Computed values

## gaseous TaCl2Br3, name: tribromodichlorotantalum
binary-encounter-Bethe (BEB) theory on Hartree-Fock orbitals with an ωB97M-V threshold results
remark: not checked against measurements; Hartree-Fock's electronic state may differ from DFT's
⟨σ_ion v⟩ for Maxwellian electrons at kT_e = 2 eV: 3.9e-16 m³/s
⟨σ_ion v⟩ for Maxwellian electrons at kT_e = 3 eV: 3.8e-15 m³/s
⟨σ_ion v⟩ for Maxwellian electrons at kT_e = 5 eV: 2.8e-14 m³/s
⟨σ_ion v⟩ for Maxwellian electrons at kT_e = 10 eV: 1.5e-13 m³/s

## gaseous TaFCl3, name: trichlorofluorotantalum
binary-encounter-Bethe (BEB) theory on Hartree-Fock orbitals with an ωB97M-V threshold results
remark: not checked against measurements; Hartree-Fock's electronic state may differ from DFT's
⟨σ_ion v⟩ for Maxwellian electrons at kT_e = 2 eV: 2.8e-16 m³/s
⟨σ_ion v⟩ for Maxwellian electrons at kT_e = 3 eV: 2.2e-15 m³/s
⟨σ_ion v⟩ for Maxwellian electrons at kT_e = 5 eV: 1.5e-14 m³/s
⟨σ_ion v⟩ for Maxwellian electrons at kT_e = 10 eV: 8.6e-14 m³/s

## gaseous Y(OMe)3, name: trimethoxoyttrium
binary-encounter-Bethe (BEB) theory on Hartree-Fock orbitals with an ωB97M-V threshold results
remark: not checked against measurements; its ionization threshold is unsure; Hartree-Fock's electronic state may differ from DFT's
⟨σ_ion v⟩ for Maxwellian electrons at kT_e = 2 eV: 4.2e-16 m³/s
⟨σ_ion v⟩ for Maxwellian electrons at kT_e = 3 eV: 3.3e-15 m³/s
⟨σ_ion v⟩ for Maxwellian electrons at kT_e = 5 eV: 2.1e-14 m³/s
⟨σ_ion v⟩ for Maxwellian electrons at kT_e = 10 eV: 1.1e-13 m³/s

## gaseous AsH2(NCO), name: (isocyanato)arsine
binary-encounter-Bethe (BEB) theory on Hartree-Fock orbitals with an ωB97M-V threshold results
remark: not checked against measurements
⟨σ_ion v⟩ for Maxwellian electrons at kT_e = 2 eV: 1.7e-16 m³/s
⟨σ_ion v⟩ for Maxwellian electrons at kT_e = 3 eV: 1.5e-15 m³/s
⟨σ_ion v⟩ for Maxwellian electrons at kT_e = 5 eV: 9.9e-15 m³/s
⟨σ_ion v⟩ for Maxwellian electrons at kT_e = 10 eV: 5.3e-14 m³/s

## gaseous Zn(Me-amd)2, name: bis(N,N'-dimethylacetamidinato)zinc
binary-encounter-Bethe (BEB) theory on Hartree-Fock orbitals with an ωB97M-V threshold results
remark: not checked against measurements
⟨σ_ion v⟩ for Maxwellian electrons at kT_e = 2 eV: 1.6e-15 m³/s
⟨σ_ion v⟩ for Maxwellian electrons at kT_e = 3 eV: 8.5e-15 m³/s
⟨σ_ion v⟩ for Maxwellian electrons at kT_e = 5 eV: 4.5e-14 m³/s
⟨σ_ion v⟩ for Maxwellian electrons at kT_e = 10 eV: 2.1e-13 m³/s

## gaseous ReMe, name: methylrhenium
binary-encounter-Bethe (BEB) theory on Hartree-Fock orbitals with an ωB97M-V threshold results
remark: not checked against measurements; Hartree-Fock's electronic state may differ from DFT's
⟨σ_ion v⟩ for Maxwellian electrons at kT_e = 2 eV: 8.2e-16 m³/s
⟨σ_ion v⟩ for Maxwellian electrons at kT_e = 3 eV: 4.3e-15 m³/s
⟨σ_ion v⟩ for Maxwellian electrons at kT_e = 5 eV: 2e-14 m³/s
⟨σ_ion v⟩ for Maxwellian electrons at kT_e = 10 eV: 8e-14 m³/s

## gaseous Ta(NEtMe), name: (ethylmethylamido)tantalum
binary-encounter-Bethe (BEB) theory on Hartree-Fock orbitals with an ωB97M-V threshold results
remark: not checked against measurements; its ionization threshold is unsure; Hartree-Fock's electronic state may differ from DFT's
⟨σ_ion v⟩ for Maxwellian electrons at kT_e = 2 eV: 1.9e-15 m³/s
⟨σ_ion v⟩ for Maxwellian electrons at kT_e = 3 eV: 9e-15 m³/s
⟨σ_ion v⟩ for Maxwellian electrons at kT_e = 5 eV: 3.8e-14 m³/s
⟨σ_ion v⟩ for Maxwellian electrons at kT_e = 10 eV: 1.5e-13 m³/s

## gaseous Zn(OMe), name: methoxozinc
binary-encounter-Bethe (BEB) theory on Hartree-Fock orbitals with an ωB97M-V threshold results
remark: not checked against measurements
⟨σ_ion v⟩ for Maxwellian electrons at kT_e = 2 eV: 3e-16 m³/s
⟨σ_ion v⟩ for Maxwellian electrons at kT_e = 3 eV: 2e-15 m³/s
⟨σ_ion v⟩ for Maxwellian electrons at kT_e = 5 eV: 1.1e-14 m³/s
⟨σ_ion v⟩ for Maxwellian electrons at kT_e = 10 eV: 5.2e-14 m³/s

## gaseous CFCl2Br, name: bromodichlorofluoromethane
binary-encounter-Bethe (BEB) theory on Hartree-Fock orbitals with an ωB97M-V threshold results
remark: not checked against measurements
⟨σ_ion v⟩ for Maxwellian electrons at kT_e = 2 eV: 1.7e-16 m³/s
⟨σ_ion v⟩ for Maxwellian electrons at kT_e = 3 eV: 1.7e-15 m³/s
⟨σ_ion v⟩ for Maxwellian electrons at kT_e = 5 eV: 1.3e-14 m³/s
⟨σ_ion v⟩ for Maxwellian electrons at kT_e = 10 eV: 7.5e-14 m³/s

## gaseous ScMe2, name: dimethylscandium
binary-encounter-Bethe (BEB) theory on Hartree-Fock orbitals with an ωB97M-V threshold results
remark: not checked against measurements; Hartree-Fock's electronic state may differ from DFT's
⟨σ_ion v⟩ for Maxwellian electrons at kT_e = 2 eV: 1.3e-15 m³/s
⟨σ_ion v⟩ for Maxwellian electrons at kT_e = 3 eV: 6e-15 m³/s
⟨σ_ion v⟩ for Maxwellian electrons at kT_e = 5 eV: 2.5e-14 m³/s
⟨σ_ion v⟩ for Maxwellian electrons at kT_e = 10 eV: 9.8e-14 m³/s

## gaseous Nb(OMe)2, name: dimethoxoniobium
binary-encounter-Bethe (BEB) theory on Hartree-Fock orbitals with an ωB97M-V threshold results
remark: not checked against measurements; Hartree-Fock's electronic state may differ from DFT's
⟨σ_ion v⟩ for Maxwellian electrons at kT_e = 2 eV: 1e-15 m³/s
⟨σ_ion v⟩ for Maxwellian electrons at kT_e = 3 eV: 5.1e-15 m³/s
⟨σ_ion v⟩ for Maxwellian electrons at kT_e = 5 eV: 2.4e-14 m³/s
⟨σ_ion v⟩ for Maxwellian electrons at kT_e = 10 eV: 1e-13 m³/s

## gaseous HNMe2, name: dimethylamine
binary-encounter-Bethe (BEB) theory on Hartree-Fock orbitals with an ωB97M-V threshold results
remark: not checked against measurements
⟨σ_ion v⟩ for Maxwellian electrons at kT_e = 2 eV: 2.3e-16 m³/s
⟨σ_ion v⟩ for Maxwellian electrons at kT_e = 3 eV: 1.6e-15 m³/s
⟨σ_ion v⟩ for Maxwellian electrons at kT_e = 5 eV: 1e-14 m³/s
⟨σ_ion v⟩ for Maxwellian electrons at kT_e = 10 eV: 5.4e-14 m³/s

## gaseous MoCp2(NH2)2, name: diamidobis(cyclopentadienyl)molybdenum
binary-encounter-Bethe (BEB) theory on Hartree-Fock orbitals with an ωB97M-V threshold results
remark: not checked against measurements; Hartree-Fock's electronic state may differ from DFT's
⟨σ_ion v⟩ for Maxwellian electrons at kT_e = 2 eV: 2.3e-15 m³/s
⟨σ_ion v⟩ for Maxwellian electrons at kT_e = 3 eV: 1.2e-14 m³/s
⟨σ_ion v⟩ for Maxwellian electrons at kT_e = 5 eV: 5.8e-14 m³/s
⟨σ_ion v⟩ for Maxwellian electrons at kT_e = 10 eV: 2.5e-13 m³/s

## gaseous V(OiPr)3, name: triisopropoxovanadium
binary-encounter-Bethe (BEB) theory on Hartree-Fock orbitals with an ωB97M-V threshold results
remark: not checked against measurements; Hartree-Fock's electronic state may differ from DFT's
⟨σ_ion v⟩ for Maxwellian electrons at kT_e = 2 eV: 5.1e-16 m³/s
⟨σ_ion v⟩ for Maxwellian electrons at kT_e = 3 eV: 4.2e-15 m³/s
⟨σ_ion v⟩ for Maxwellian electrons at kT_e = 5 eV: 3.1e-14 m³/s
⟨σ_ion v⟩ for Maxwellian electrons at kT_e = 10 eV: 1.8e-13 m³/s

## gaseous SnH2F2, name: difluorodihydridotin
binary-encounter-Bethe (BEB) theory on Hartree-Fock orbitals with an ωB97M-V threshold results
remark: not checked against measurements
⟨σ_ion v⟩ for Maxwellian electrons at kT_e = 2 eV: 3.5e-17 m³/s
⟨σ_ion v⟩ for Maxwellian electrons at kT_e = 3 eV: 4.5e-16 m³/s
⟨σ_ion v⟩ for Maxwellian electrons at kT_e = 5 eV: 4.2e-15 m³/s
⟨σ_ion v⟩ for Maxwellian electrons at kT_e = 10 eV: 2.9e-14 m³/s

## gaseous B2H6, name: diborane
binary-encounter-Bethe (BEB) theory on Hartree-Fock orbitals with an ωB97M-V threshold results
remark: not checked against measurements
⟨σ_ion v⟩ for Maxwellian electrons at kT_e = 2 eV: 6.2e-17 m³/s
⟨σ_ion v⟩ for Maxwellian electrons at kT_e = 3 eV: 7.4e-16 m³/s
⟨σ_ion v⟩ for Maxwellian electrons at kT_e = 5 eV: 6.3e-15 m³/s
⟨σ_ion v⟩ for Maxwellian electrons at kT_e = 10 eV: 3.8e-14 m³/s

## gaseous HfCl3(NHtBu), name: (tert-butylamido)trichlorohafnium
binary-encounter-Bethe (BEB) theory on Hartree-Fock orbitals with an ωB97M-V threshold results
remark: not checked against measurements; Hartree-Fock's electronic state may differ from DFT's
⟨σ_ion v⟩ for Maxwellian electrons at kT_e = 2 eV: 3.6e-16 m³/s
⟨σ_ion v⟩ for Maxwellian electrons at kT_e = 3 eV: 3.6e-15 m³/s
⟨σ_ion v⟩ for Maxwellian electrons at kT_e = 5 eV: 2.7e-14 m³/s
⟨σ_ion v⟩ for Maxwellian electrons at kT_e = 10 eV: 1.6e-13 m³/s

## gaseous Hf(NH2)3, name: triamidohafnium
binary-encounter-Bethe (BEB) theory on Hartree-Fock orbitals with an ωB97M-V threshold results
remark: not checked against measurements; Hartree-Fock's electronic state may differ from DFT's
⟨σ_ion v⟩ for Maxwellian electrons at kT_e = 2 eV: 1.5e-15 m³/s
⟨σ_ion v⟩ for Maxwellian electrons at kT_e = 3 eV: 6.6e-15 m³/s
⟨σ_ion v⟩ for Maxwellian electrons at kT_e = 5 eV: 2.7e-14 m³/s
⟨σ_ion v⟩ for Maxwellian electrons at kT_e = 10 eV: 1.1e-13 m³/s

## gaseous GaH2(NHtBu), name: (tert-butylamido)dihydridogallium
binary-encounter-Bethe (BEB) theory on Hartree-Fock orbitals with an ωB97M-V threshold results
remark: not checked against measurements
⟨σ_ion v⟩ for Maxwellian electrons at kT_e = 2 eV: 3.9e-16 m³/s
⟨σ_ion v⟩ for Maxwellian electrons at kT_e = 3 eV: 3.1e-15 m³/s
⟨σ_ion v⟩ for Maxwellian electrons at kT_e = 5 eV: 2e-14 m³/s
⟨σ_ion v⟩ for Maxwellian electrons at kT_e = 10 eV: 1.1e-13 m³/s

## gaseous Si(O)HMe, name: hydrido(methyl)oxosilicon
binary-encounter-Bethe (BEB) theory on Hartree-Fock orbitals with an ωB97M-V threshold results
remark: not checked against measurements
⟨σ_ion v⟩ for Maxwellian electrons at kT_e = 2 eV: 1.2e-16 m³/s
⟨σ_ion v⟩ for Maxwellian electrons at kT_e = 3 eV: 1.1e-15 m³/s
⟨σ_ion v⟩ for Maxwellian electrons at kT_e = 5 eV: 8.4e-15 m³/s
⟨σ_ion v⟩ for Maxwellian electrons at kT_e = 10 eV: 4.8e-14 m³/s

## gaseous Mo(dmae), name: (2-dimethylaminoethoxo)molybdenum
binary-encounter-Bethe (BEB) theory on Hartree-Fock orbitals with an ωB97M-V threshold results
remark: not checked against measurements; Hartree-Fock's electronic state may differ from DFT's
⟨σ_ion v⟩ for Maxwellian electrons at kT_e = 2 eV: 2.3e-15 m³/s
⟨σ_ion v⟩ for Maxwellian electrons at kT_e = 3 eV: 9.2e-15 m³/s
⟨σ_ion v⟩ for Maxwellian electrons at kT_e = 5 eV: 3.7e-14 m³/s
⟨σ_ion v⟩ for Maxwellian electrons at kT_e = 10 eV: 1.5e-13 m³/s

## gaseous CH3Br, name: bromomethane
binary-encounter-Bethe (BEB) theory on Hartree-Fock orbitals with an ωB97M-V threshold results
remark: not checked against measurements
⟨σ_ion v⟩ for Maxwellian electrons at kT_e = 2 eV: 2.4e-16 m³/s
⟨σ_ion v⟩ for Maxwellian electrons at kT_e = 3 eV: 1.9e-15 m³/s
⟨σ_ion v⟩ for Maxwellian electrons at kT_e = 5 eV: 1.2e-14 m³/s
⟨σ_ion v⟩ for Maxwellian electrons at kT_e = 10 eV: 5.6e-14 m³/s

## gaseous SrI, name: strontium monoiodide
binary-encounter-Bethe (BEB) theory on Hartree-Fock orbitals with an ωB97M-V threshold results
remark: not checked against measurements
⟨σ_ion v⟩ for Maxwellian electrons at kT_e = 2 eV: 4.4e-15 m³/s
⟨σ_ion v⟩ for Maxwellian electrons at kT_e = 3 eV: 1.6e-14 m³/s
⟨σ_ion v⟩ for Maxwellian electrons at kT_e = 5 eV: 5.3e-14 m³/s
⟨σ_ion v⟩ for Maxwellian electrons at kT_e = 10 eV: 1.5e-13 m³/s

## gaseous CF3I, name: trifluoroiodomethane
binary-encounter-Bethe (BEB) theory on Hartree-Fock orbitals with an ωB97M-V threshold results
remark: not checked against measurements
⟨σ_ion v⟩ for Maxwellian electrons at kT_e = 2 eV: 2.5e-16 m³/s
⟨σ_ion v⟩ for Maxwellian electrons at kT_e = 3 eV: 2e-15 m³/s
⟨σ_ion v⟩ for Maxwellian electrons at kT_e = 5 eV: 1.2e-14 m³/s
⟨σ_ion v⟩ for Maxwellian electrons at kT_e = 10 eV: 5.8e-14 m³/s

## gaseous SiFI, name: fluoroiodosilylene
binary-encounter-Bethe (BEB) theory on Hartree-Fock orbitals with an ωB97M-V threshold results
remark: not checked against measurements
⟨σ_ion v⟩ for Maxwellian electrons at kT_e = 2 eV: 4.4e-16 m³/s
⟨σ_ion v⟩ for Maxwellian electrons at kT_e = 3 eV: 3.2e-15 m³/s
⟨σ_ion v⟩ for Maxwellian electrons at kT_e = 5 eV: 1.8e-14 m³/s
⟨σ_ion v⟩ for Maxwellian electrons at kT_e = 10 eV: 7.8e-14 m³/s

## gaseous ZnCl(OiPr), name: chloro(isopropoxo)zinc
binary-encounter-Bethe (BEB) theory on Hartree-Fock orbitals with an ωB97M-V threshold results
remark: not checked against measurements
⟨σ_ion v⟩ for Maxwellian electrons at kT_e = 2 eV: 2.2e-16 m³/s
⟨σ_ion v⟩ for Maxwellian electrons at kT_e = 3 eV: 2.1e-15 m³/s
⟨σ_ion v⟩ for Maxwellian electrons at kT_e = 5 eV: 1.6e-14 m³/s
⟨σ_ion v⟩ for Maxwellian electrons at kT_e = 10 eV: 9.1e-14 m³/s

## gaseous CuCl(CO), name: carbonylchlorocopper
binary-encounter-Bethe (BEB) theory on Hartree-Fock orbitals with an ωB97M-V threshold results
remark: not checked against measurements; Hartree-Fock's electronic state may differ from DFT's
⟨σ_ion v⟩ for Maxwellian electrons at kT_e = 2 eV: 2.4e-16 m³/s
⟨σ_ion v⟩ for Maxwellian electrons at kT_e = 3 eV: 1.9e-15 m³/s
⟨σ_ion v⟩ for Maxwellian electrons at kT_e = 5 eV: 1.1e-14 m³/s
⟨σ_ion v⟩ for Maxwellian electrons at kT_e = 10 eV: 5.7e-14 m³/s

## gaseous Fe(CO)2(NO), name: dicarbonyl(nitrosyl)iron
binary-encounter-Bethe (BEB) theory on Hartree-Fock orbitals with an ωB97M-V threshold results
remark: not checked against measurements; its ionization threshold is unsure; Hartree-Fock's electronic state may differ from DFT's; spin-contaminated
⟨σ_ion v⟩ for Maxwellian electrons at kT_e = 2 eV: 3e-16 m³/s
⟨σ_ion v⟩ for Maxwellian electrons at kT_e = 3 eV: 1.8e-15 m³/s
⟨σ_ion v⟩ for Maxwellian electrons at kT_e = 5 eV: 1e-14 m³/s
⟨σ_ion v⟩ for Maxwellian electrons at kT_e = 10 eV: 5.6e-14 m³/s

## gaseous TaCl3(NEtMe), name: trichloro(ethylmethylamido)tantalum
binary-encounter-Bethe (BEB) theory on Hartree-Fock orbitals with an ωB97M-V threshold results
remark: not checked against measurements; Hartree-Fock's electronic state may differ from DFT's
⟨σ_ion v⟩ for Maxwellian electrons at kT_e = 2 eV: 6.4e-16 m³/s
⟨σ_ion v⟩ for Maxwellian electrons at kT_e = 3 eV: 4.5e-15 m³/s
⟨σ_ion v⟩ for Maxwellian electrons at kT_e = 5 eV: 2.9e-14 m³/s
⟨σ_ion v⟩ for Maxwellian electrons at kT_e = 10 eV: 1.5e-13 m³/s

## gaseous ZrF4(CO), name: carbonyltetrafluorozirconium
binary-encounter-Bethe (BEB) theory on Hartree-Fock orbitals with an ωB97M-V threshold results
remark: not checked against measurements; its ionization threshold is unsure; Hartree-Fock's electronic state may differ from DFT's
⟨σ_ion v⟩ for Maxwellian electrons at kT_e = 2 eV: 1.2e-17 m³/s
⟨σ_ion v⟩ for Maxwellian electrons at kT_e = 3 eV: 2.6e-16 m³/s
⟨σ_ion v⟩ for Maxwellian electrons at kT_e = 5 eV: 3.6e-15 m³/s
⟨σ_ion v⟩ for Maxwellian electrons at kT_e = 10 eV: 3.3e-14 m³/s

## gaseous GaMe(nBu), name: butyl(methyl)gallium
binary-encounter-Bethe (BEB) theory on Hartree-Fock orbitals with an ωB97M-V threshold results
remark: not checked against measurements
⟨σ_ion v⟩ for Maxwellian electrons at kT_e = 2 eV: 9.2e-16 m³/s
⟨σ_ion v⟩ for Maxwellian electrons at kT_e = 3 eV: 5e-15 m³/s
⟨σ_ion v⟩ for Maxwellian electrons at kT_e = 5 eV: 2.6e-14 m³/s
⟨σ_ion v⟩ for Maxwellian electrons at kT_e = 10 eV: 1.2e-13 m³/s

## gaseous InH2(OSiMe3), name: dihydrido(trimethylsiloxo)indium
binary-encounter-Bethe (BEB) theory on Hartree-Fock orbitals with an ωB97M-V threshold results
remark: not checked against measurements
⟨σ_ion v⟩ for Maxwellian electrons at kT_e = 2 eV: 4e-16 m³/s
⟨σ_ion v⟩ for Maxwellian electrons at kT_e = 3 eV: 3.4e-15 m³/s
⟨σ_ion v⟩ for Maxwellian electrons at kT_e = 5 eV: 2.3e-14 m³/s
⟨σ_ion v⟩ for Maxwellian electrons at kT_e = 10 eV: 1.2e-13 m³/s